Relaxed structures from a DFT study of these cases:
- tricarbonyl(trimethylenemethane)ruthenium adsorbed on a full inhibitor layer of butylsilane (bound by SiH3(nBu) → SiC4H11* + ½ H2; 5.6 per nm²) on bare TiN(100)
- the reaction Ru(tmm)(CO)3 → Ru(tmm)(CO)2* + CO* (Ru(tmm)(CO)3 = tricarbonyl(trimethylenemethane)ruthenium) at a full inhibitor layer of butylsilane (bound by SiH3(nBu) → SiC4H11* + ½ H2; 5.6 per nm²) on bare TiN(100)
- the reaction [C4H11Si]* + Ru(tmm)(CO)3 → [C4H11Si]Ru(tmm)(CO)2* + CO (Ru(tmm)(CO)3 = tricarbonyl(trimethylenemethane)ruthenium) at a full inhibitor layer of butylsilane (bound by SiH3(nBu) → SiC4H11* + ½ H2; 5.6 per nm²) on bare TiN(100)
- tricarbonyl(trimethylenemethane)ruthenium adsorbed on a full inhibitor layer of butylsilane (bound by SiH3(nBu) → SiC4H11* + ½ H2; 5.6 per nm²), less one molecule per cell, on bare TiN(100)
- the reaction Ru(tmm)(CO)3 → Ru(tmm)(CO)2* + CO* (Ru(tmm)(CO)3 = tricarbonyl(trimethylenemethane)ruthenium) at a full inhibitor layer of butylsilane (bound by SiH3(nBu) → SiC4H11* + ½ H2; 5.6 per nm²), less one molecule per cell, on bare TiN(100)
- the reaction [C4H11Si]* + Ru(tmm)(CO)3 → [C4H11Si]Ru(tmm)(CO)2* + CO (Ru(tmm)(CO)3 = tricarbonyl(trimethylenemethane)ruthenium) at a full inhibitor layer of butylsilane (bound by SiH3(nBu) → SiC4H11* + ½ H2; 5.6 per nm²), less one molecule per cell, on bare TiN(100)

They can include metastable forms and reference structures, such as a clean host or a free molecule. Learned potentials proposed many of the starting structures, and made any amorphous part.

A slab (C47H116N80O3RuSi10Ti80), relaxed in r2SCAN+rVV10 with the first 80 atoms held:
337
Lattice="13.3585 0 0 0 13.3585 0 0 0 32.5" pbc="T T F"
N 0 0 6
N 6.679 0 6
Ti 4.676 0.668 6
Ti 11.355 0.668 6
N 2.672 1.336 6
N 9.351 1.336 6
Ti 0.668 2.004 6
Ti 7.347 2.004 6
N 5.343 2.672 6
N 12.023 2.672 6
Ti 3.34 3.34 6
Ti 10.019 3.34 6
N 1.336 4.008 6
N 8.015 4.008 6
Ti 6.011 4.676 6
Ti 12.691 4.676 6
N 4.008 5.343 6
N 10.687 5.343 6
Ti 2.004 6.011 6
Ti 8.683 6.011 6
N 0 6.679 6
N 6.679 6.679 6
Ti 4.676 7.347 6
Ti 11.355 7.347 6
N 2.672 8.015 6
N 9.351 8.015 6
Ti 0.668 8.683 6
Ti 7.347 8.683 6
N 5.343 9.351 6
N 12.023 9.351 6
Ti 3.34 10.019 6
Ti 10.019 10.019 6
N 1.336 10.687 6
N 8.015 10.687 6
Ti 6.011 11.355 6
Ti 12.691 11.355 6
N 4.008 12.023 6
N 10.687 12.023 6
Ti 2.004 12.691 6
Ti 8.683 12.691 6
Ti 0 0 8.112
Ti 6.679 0 8.112
N 4.676 0.668 8.112
N 11.355 0.668 8.112
Ti 2.672 1.336 8.112
Ti 9.351 1.336 8.112
N 0.668 2.004 8.112
N 7.347 2.004 8.112
Ti 5.343 2.672 8.112
Ti 12.023 2.672 8.112
N 3.34 3.34 8.112
N 10.019 3.34 8.112
Ti 1.336 4.008 8.112
Ti 8.015 4.008 8.112
N 6.011 4.676 8.112
N 12.691 4.676 8.112
Ti 4.008 5.343 8.112
Ti 10.687 5.343 8.112
N 2.004 6.011 8.112
N 8.683 6.011 8.112
Ti 0 6.679 8.112
Ti 6.679 6.679 8.112
N 4.676 7.347 8.112
N 11.355 7.347 8.112
Ti 2.672 8.015 8.112
Ti 9.351 8.015 8.112
N 0.668 8.683 8.112
N 7.347 8.683 8.112
Ti 5.343 9.351 8.112
Ti 12.023 9.351 8.112
N 3.34 10.019 8.112
N 10.019 10.019 8.112
Ti 1.336 10.687 8.112
Ti 8.015 10.687 8.112
N 6.011 11.355 8.112
N 12.691 11.355 8.112
Ti 4.008 12.023 8.112
Ti 10.687 12.023 8.112
N 2.004 12.691 8.112
N 8.683 12.691 8.112
N 6.676 0.01 10.245
Ti 4.67 0.675 10.241
Ti 11.356 0.678 10.244
N 2.669 1.346 10.244
Ti 0.662 2.011 10.24
Ti 7.349 2.014 10.244
N 12.019 2.682 10.245
Ti 3.342 3.349 10.244
Ti 10.013 3.347 10.24
N 8.012 4.018 10.245
Ti 6.006 4.683 10.241
Ti 12.692 4.686 10.243
N 4.004 5.354 10.244
Ti 1.998 6.019 10.24
Ti 8.684 6.021 10.244
N 13.355 6.69 10.244
Ti 4.677 7.357 10.244
Ti 11.349 7.355 10.24
N 9.347 8.026 10.244
Ti 0.67 8.694 10.244
Ti 7.341 8.691 10.24
N 5.34 9.361 10.245
Ti 3.334 10.027 10.241
Ti 10.02 10.029 10.244
N 1.333 10.698 10.245
Ti 6.013 11.365 10.244
Ti 12.685 11.363 10.24
N 10.683 12.033 10.245
Ti 2.006 12.701 10.245
Ti 8.677 12.698 10.241
N 0.001 0.001 10.255
N 9.352 1.337 10.255
N 5.345 2.672 10.255
N 1.337 4.009 10.254
N 10.688 5.345 10.254
N 6.68 6.68 10.255
N 2.673 8.016 10.255
N 12.024 9.352 10.254
N 8.016 10.688 10.255
N 4.009 12.024 10.256
Ti 6.667 0.019 12.323
N 4.646 0.656 12.316
N 11.383 0.69 12.327
Ti 2.66 1.355 12.322
N 0.638 1.993 12.314
N 7.375 2.025 12.328
Ti 12.01 2.692 12.322
N 9.989 3.329 12.315
N 3.368 3.361 12.327
Ti 8.003 4.028 12.323
N 5.982 4.664 12.315
N 12.718 4.697 12.327
Ti 3.996 5.362 12.321
N 1.973 6 12.313
N 8.71 6.033 12.327
Ti 13.346 6.699 12.321
N 11.324 7.336 12.313
N 4.703 7.368 12.327
Ti 9.339 8.034 12.321
N 0.696 8.705 12.327
N 7.317 8.672 12.315
Ti 5.332 9.37 12.323
N 3.31 10.008 12.316
N 10.047 10.041 12.327
Ti 1.324 10.707 12.322
N 12.661 11.344 12.315
N 6.039 11.376 12.328
Ti 10.675 12.043 12.322
N 2.032 12.712 12.327
N 8.653 12.68 12.316
Ti 13.356 0.015 12.397
Ti 9.348 1.351 12.398
Ti 5.341 2.685 12.4
Ti 1.333 4.022 12.397
Ti 10.684 5.358 12.397
Ti 6.676 6.693 12.399
Ti 2.669 8.029 12.397
Ti 12.02 9.366 12.396
Ti 8.013 10.7 12.399
Ti 4.006 12.035 12.402
H 6.496 0.221 14.263
H 2.485 1.561 14.26
H 11.837 2.904 14.264
H 7.834 4.238 14.265
H 3.822 5.559 14.256
H 13.173 6.9 14.258
H 9.166 8.232 14.259
H 5.16 9.57 14.263
H 1.154 10.915 14.262
H 10.506 12.252 14.263
Si 1.741 2.854 14.75
Si 3.076 6.851 14.745
Si 12.429 8.194 14.745
Si 8.424 9.525 14.75
Si 0.416 12.212 14.75
Si 9.764 0.188 14.751
Si 5.751 1.513 14.755
Si 11.091 4.195 14.754
Si 7.084 5.526 14.756
Si 4.417 10.86 14.76
H 4.569 0.795 15.334
H 0.555 2.142 15.326
H 9.905 3.482 15.329
H 5.9 4.806 15.328
H 1.89 6.135 15.318
H 11.246 7.482 15.325
H 7.241 8.811 15.331
H 3.233 10.142 15.335
H 12.59 11.505 15.333
H 8.581 12.835 15.334
H 1.05 9.23 15.833
H 10.407 10.553 15.838
H 11.733 1.24 15.854
H 7.716 2.562 15.867
H 3.704 3.9 15.866
H 13.055 5.24 15.867
H 9.037 6.582 15.883
H 5.028 7.905 15.881
H 6.385 11.894 15.878
H 2.385 13.265 15.851
C 10.907 0.611 16.207
C 6.89 1.929 16.215
C 2.879 3.267 16.212
C 12.226 4.614 16.218
C 8.212 5.947 16.225
C 4.206 7.26 16.213
C 0.217 8.616 16.196
C 9.574 9.938 16.201
C 5.558 11.263 16.225
C 1.561 12.633 16.204
H 7.347 0.981 16.527
H 3.335 2.318 16.522
H 12.677 3.666 16.537
H 8.669 5 16.54
H 4.668 6.312 16.515
H 0.661 7.667 16.52
H 10.018 8.988 16.523
H 6.011 10.311 16.531
H 2.018 11.686 16.517
H 11.362 13.022 16.522
H 0.422 0.873 17.121
H 9.776 2.216 17.122
H 5.742 3.52 17.132
H 1.73 4.857 17.131
H 11.079 6.216 17.12
H 7.059 7.539 17.136
H 3.053 8.838 17.144
H 12.444 10.232 17.089
H 8.443 11.552 17.101
H 4.41 12.85 17.15
C 10.226 1.261 17.412
C 6.207 2.572 17.422
C 2.193 3.908 17.419
C 11.543 5.271 17.419
C 7.516 6.587 17.427
C 3.502 7.878 17.42
C 12.909 9.29 17.395
C 8.913 10.611 17.404
C 4.881 11.905 17.437
C 0.88 13.28 17.411
H 2.669 7.233 17.728
H 9.398 0.627 17.751
H 5.39 1.927 17.769
H 1.375 3.263 17.763
H 10.726 4.63 17.772
H 6.69 5.945 17.758
H 12.095 8.656 17.767
H 8.102 9.975 17.781
H 4.07 11.256 17.792
H 0.058 12.641 17.755
H 1.355 10.177 18.141
H 10.726 11.493 18.136
H 2.673 0.787 18.212
H 12.021 2.114 18.221
H 7.997 3.449 18.217
H 3.98 4.784 18.219
H 13.335 6.153 18.203
H 6.675 12.788 18.215
H 9.298 7.448 18.261
H 5.269 8.725 18.298
C 0.534 9.561 18.528
C 9.902 10.887 18.531
C 1.844 0.162 18.568
C 11.188 1.493 18.573
C 7.173 2.82 18.576
C 3.158 4.152 18.575
C 12.509 5.531 18.57
C 8.463 6.823 18.599
C 4.435 8.083 18.607
C 5.855 12.16 18.584
H 0.99 8.614 18.835
H 11.633 0.535 18.864
H 7.629 1.869 18.87
H 3.617 3.2 18.864
H 12.963 4.582 18.876
H 8.908 5.866 18.895
H 4.883 7.12 18.876
H 10.353 9.942 18.853
H 6.314 11.21 18.882
H 2.295 12.566 18.861
H 8.847 12.551 19.447
H 4.764 0.42 19.534
H 0.762 1.784 19.523
H 10.111 3.117 19.53
H 6.085 4.439 19.532
H 2.059 5.759 19.535
H 11.428 7.168 19.505
H 12.823 11.202 19.467
H 7.4 8.459 19.558
H 3.347 9.677 19.603
C 13.268 10.241 19.738
C 9.284 11.59 19.729
C 1.198 0.815 19.781
C 10.543 2.146 19.787
C 6.526 3.472 19.79
C 2.508 4.796 19.791
C 11.864 6.203 19.774
C 7.798 7.471 19.805
C 3.751 8.685 19.826
C 5.216 12.818 19.798
H 0.396 0.192 20.185
H 9.74 1.525 20.192
H 5.728 2.846 20.197
H 1.716 4.162 20.198
H 11.061 5.586 20.188
H 6.964 6.866 20.171
H 2.918 8.06 20.158
H 12.479 9.624 20.172
H 8.487 10.986 20.171
H 4.43 12.187 20.221
H 0.655 10.427 20.515
H 10.032 11.781 20.503
H 1.927 0.979 20.578
H 11.272 2.306 20.584
H 7.257 3.64 20.585
H 3.238 4.97 20.585
H 12.592 6.379 20.569
H 8.508 7.592 20.626
H 5.953 13 20.583
H 4.446 8.79 20.658
O 10.611 8.929 21.776
O 6.205 10.216 21.817
C 9.867 9.457 22.466
C 7.124 10.236 22.499
O 9.399 13.181 23.099
C 9.114 12.092 23.299
Ru 8.631 10.278 23.671
H 8.892 7.648 24.756
H 7.117 8.125 24.785
C 8.153 8.433 24.854
H 10.616 9.266 25.461
C 9.84 10.016 25.543
H 6.46 10.383 25.526
C 8.477 9.591 25.629
C 7.51 10.643 25.579
H 10.125 10.949 26.013
H 7.743 11.589 26.051

A slab (C47H116N80O3RuSi10Ti80), relaxed in r2SCAN+rVV10 with the first 80 atoms held:
337
Lattice="13.3585 0 0 0 13.3585 0 0 0 32.5" pbc="T T F"
N 0 0 6
N 6.679 0 6
Ti 4.676 0.668 6
Ti 11.355 0.668 6
N 2.672 1.336 6
N 9.351 1.336 6
Ti 0.668 2.004 6
Ti 7.347 2.004 6
N 5.343 2.672 6
N 12.023 2.672 6
Ti 3.34 3.34 6
Ti 10.019 3.34 6
N 1.336 4.008 6
N 8.015 4.008 6
Ti 6.011 4.676 6
Ti 12.691 4.676 6
N 4.008 5.343 6
N 10.687 5.343 6
Ti 2.004 6.011 6
Ti 8.683 6.011 6
N 0 6.679 6
N 6.679 6.679 6
Ti 4.676 7.347 6
Ti 11.355 7.347 6
N 2.672 8.015 6
N 9.351 8.015 6
Ti 0.668 8.683 6
Ti 7.347 8.683 6
N 5.343 9.351 6
N 12.023 9.351 6
Ti 3.34 10.019 6
Ti 10.019 10.019 6
N 1.336 10.687 6
N 8.015 10.687 6
Ti 6.011 11.355 6
Ti 12.691 11.355 6
N 4.008 12.023 6
N 10.687 12.023 6
Ti 2.004 12.691 6
Ti 8.683 12.691 6
Ti 0 0 8.112
Ti 6.679 0 8.112
N 4.676 0.668 8.112
N 11.355 0.668 8.112
Ti 2.672 1.336 8.112
Ti 9.351 1.336 8.112
N 0.668 2.004 8.112
N 7.347 2.004 8.112
Ti 5.343 2.672 8.112
Ti 12.023 2.672 8.112
N 3.34 3.34 8.112
N 10.019 3.34 8.112
Ti 1.336 4.008 8.112
Ti 8.015 4.008 8.112
N 6.011 4.676 8.112
N 12.691 4.676 8.112
Ti 4.008 5.343 8.112
Ti 10.687 5.343 8.112
N 2.004 6.011 8.112
N 8.683 6.011 8.112
Ti 0 6.679 8.112
Ti 6.679 6.679 8.112
N 4.676 7.347 8.112
N 11.355 7.347 8.112
Ti 2.672 8.015 8.112
Ti 9.351 8.015 8.112
N 0.668 8.683 8.112
N 7.347 8.683 8.112
Ti 5.343 9.351 8.112
Ti 12.023 9.351 8.112
N 3.34 10.019 8.112
N 10.019 10.019 8.112
Ti 1.336 10.687 8.112
Ti 8.015 10.687 8.112
N 6.011 11.355 8.112
N 12.691 11.355 8.112
Ti 4.008 12.023 8.112
Ti 10.687 12.023 8.112
N 2.004 12.691 8.112
N 8.683 12.691 8.112
N 6.675 0.011 10.245
Ti 4.67 0.675 10.241
Ti 11.355 0.679 10.243
N 2.668 1.346 10.245
Ti 0.662 2.011 10.24
Ti 7.347 2.014 10.243
N 12.019 2.683 10.245
Ti 3.341 3.349 10.243
Ti 10.013 3.348 10.24
N 8.011 4.018 10.246
Ti 6.005 4.683 10.24
Ti 12.691 4.686 10.243
N 4.004 5.354 10.244
Ti 1.998 6.019 10.24
Ti 8.683 6.022 10.242
N 13.355 6.69 10.244
Ti 4.676 7.357 10.243
Ti 11.349 7.355 10.239
N 9.347 8.026 10.244
Ti 0.669 8.694 10.243
Ti 7.341 8.691 10.24
N 5.339 9.362 10.245
Ti 3.334 10.027 10.24
Ti 10.019 10.03 10.243
N 1.332 10.698 10.245
Ti 6.011 11.365 10.243
Ti 12.685 11.363 10.24
N 10.683 12.034 10.245
Ti 2.005 12.701 10.244
Ti 8.677 12.699 10.24
N 0.001 0.001 10.255
N 9.351 1.337 10.254
N 5.344 2.673 10.255
N 1.336 4.009 10.255
N 10.687 5.345 10.254
N 6.679 6.68 10.255
N 2.672 8.016 10.255
N 12.023 9.352 10.254
N 8.015 10.688 10.255
N 4.008 12.024 10.256
Ti 6.667 0.021 12.324
N 4.645 0.657 12.315
N 11.383 0.691 12.325
Ti 2.66 1.357 12.323
N 0.637 1.993 12.314
N 7.374 2.027 12.326
Ti 12.01 2.694 12.323
N 9.988 3.33 12.314
N 3.367 3.362 12.326
Ti 8.002 4.03 12.324
N 5.981 4.665 12.315
N 12.718 4.698 12.325
Ti 3.995 5.364 12.322
N 1.973 6 12.313
N 8.71 6.034 12.325
Ti 13.346 6.7 12.322
N 11.323 7.337 12.312
N 4.703 7.369 12.325
Ti 9.338 8.036 12.321
N 0.695 8.706 12.325
N 7.316 8.672 12.313
Ti 5.33 9.372 12.324
N 3.309 10.008 12.315
N 10.046 10.042 12.326
Ti 1.324 10.708 12.323
N 12.66 11.345 12.314
N 6.038 11.377 12.327
Ti 10.674 12.045 12.323
N 2.032 12.713 12.326
N 8.652 12.681 12.314
Ti 13.355 0.015 12.398
Ti 9.347 1.352 12.396
Ti 5.341 2.685 12.4
Ti 1.332 4.022 12.398
Ti 10.683 5.359 12.397
Ti 6.675 6.694 12.399
Ti 2.668 8.029 12.398
Ti 12.019 9.366 12.396
Ti 8.011 10.702 12.397
Ti 4.005 12.035 12.402
H 6.501 0.224 14.265
H 2.489 1.56 14.262
H 11.841 2.907 14.265
H 7.838 4.243 14.268
H 3.828 5.563 14.258
H 13.177 6.903 14.258
H 9.169 8.236 14.258
H 5.164 9.572 14.264
H 1.157 10.913 14.262
H 10.51 12.255 14.262
Si 9.766 0.193 14.747
Si 1.742 2.854 14.749
Si 3.078 6.855 14.746
Si 12.428 8.197 14.744
Si 8.424 9.531 14.743
Si 5.753 1.517 14.754
Si 11.093 4.2 14.752
Si 7.083 5.533 14.757
Si 4.415 10.862 14.76
Si 0.413 12.209 14.75
H 4.575 0.797 15.338
H 0.56 2.137 15.331
H 9.91 3.485 15.333
H 5.904 4.808 15.334
H 1.896 6.134 15.322
H 11.248 7.479 15.325
H 7.246 8.817 15.332
H 3.236 10.139 15.338
H 12.59 11.494 15.334
H 8.586 12.838 15.335
H 11.717 1.283 15.841
H 1.024 9.272 15.842
H 10.391 10.601 15.817
H 7.7 2.602 15.858
H 3.685 3.94 15.861
H 13.039 5.283 15.86
H 9.025 6.62 15.865
H 5.005 7.952 15.883
H 6.368 11.928 15.871
H 2.363 13.29 15.855
C 10.91 0.631 16.196
C 6.893 1.949 16.208
C 2.88 3.28 16.206
C 12.228 4.633 16.21
C 8.215 5.971 16.217
C 4.206 7.278 16.211
C 0.21 8.628 16.196
C 9.577 9.965 16.184
C 5.556 11.279 16.22
C 1.555 12.636 16.204
H 7.373 1.011 16.512
H 3.364 2.343 16.505
H 12.705 3.695 16.519
H 8.692 5.034 16.53
H 4.697 6.342 16.502
H 0.682 7.687 16.506
H 10.047 9.025 16.5
H 6.03 10.336 16.521
H 2.034 11.697 16.507
H 11.391 13.053 16.502
H 0.368 0.832 17.138
H 9.733 2.196 17.124
H 5.705 3.504 17.14
H 1.681 4.823 17.145
H 11.036 6.192 17.131
H 7.016 7.53 17.131
H 12.391 10.197 17.113
H 8.403 11.543 17.095
H 3.002 8.807 17.162
H 4.368 12.831 17.156
C 10.221 1.258 17.409
C 6.202 2.571 17.423
C 2.184 3.891 17.424
C 11.536 5.262 17.421
C 7.521 6.605 17.425
C 3.486 7.861 17.427
C 12.881 9.264 17.405
C 8.906 10.618 17.392
C 4.874 11.903 17.439
C 0.865 13.257 17.42
H 2.678 7.183 17.734
H 9.421 0.595 17.759
H 5.409 1.899 17.777
H 1.395 3.213 17.774
H 10.745 4.592 17.781
H 6.734 5.932 17.79
H 12.084 8.6 17.764
H 8.121 9.956 17.779
H 4.09 11.228 17.806
H 0.072 12.586 17.773
H 10.692 11.568 18.105
H 2.627 0.839 18.201
H 11.992 2.181 18.194
H 7.968 3.508 18.201
H 3.938 4.844 18.207
H 13.298 6.214 18.19
H 9.285 7.562 18.185
H 1.295 10.195 18.175
H 6.644 12.854 18.189
H 5.218 8.774 18.31
C 0.495 9.54 18.545
C 9.9 10.925 18.506
C 1.835 0.173 18.564
C 11.189 1.526 18.556
C 7.173 2.846 18.566
C 3.153 4.168 18.568
C 12.506 5.551 18.561
C 8.492 6.905 18.563
C 4.417 8.088 18.612
C 5.856 12.193 18.57
H 11.676 0.585 18.838
H 7.669 1.911 18.847
H 3.661 3.236 18.839
H 13.006 4.62 18.849
H 0.985 8.603 18.829
H 10.394 9.996 18.813
H 2.334 12.597 18.841
H 8.99 5.976 18.862
H 4.911 7.142 18.862
H 6.357 11.262 18.858
H 4.713 0.406 19.541
H 10.06 3.103 19.533
H 6.036 4.415 19.549
H 11.359 7.122 19.533
H 7.352 8.492 19.517
H 12.728 11.119 19.526
H 8.781 12.529 19.458
H 0.688 1.731 19.55
H 1.985 5.705 19.561
H 3.269 9.616 19.644
C 9.273 11.589 19.722
C 1.177 0.785 19.793
C 10.534 2.149 19.78
C 6.518 3.465 19.794
C 2.491 4.766 19.801
C 11.85 6.178 19.784
C 7.836 7.547 19.779
C 3.709 8.635 19.843
C 13.205 10.166 19.771
C 5.21 12.825 19.796
H 0.415 0.118 20.205
H 9.761 1.495 20.192
H 5.751 2.804 20.206
H 1.742 4.086 20.215
H 11.09 5.515 20.206
H 7.069 6.896 20.205
H 2.9 7.97 20.158
H 12.436 9.511 20.188
H 8.518 10.94 20.174
H 4.46 12.16 20.233
H 10.027 11.81 20.481
H 1.911 0.979 20.579
H 11.266 2.334 20.57
H 7.253 3.654 20.58
H 3.224 4.973 20.584
H 12.584 6.383 20.567
H 8.572 7.753 20.56
H 0.583 10.354 20.556
H 5.954 13.039 20.568
H 4.399 8.744 20.68
O 6.144 10.204 21.749
O 10.577 9.255 22.151
C 7.007 10.416 22.471
O 9.023 0.234 22.689
C 9.773 9.842 22.716
C 8.807 12.527 23.046
Ru 8.422 10.771 23.702
H 6.971 8.751 25.103
C 7.979 9.139 25.173
H 8.769 8.403 25.259
H 6.132 11.052 25.382
C 7.158 11.391 25.445
C 8.181 10.436 25.741
C 9.518 10.935 25.652
H 7.302 12.42 25.747
H 10.342 10.239 25.75
H 9.716 11.954 25.958
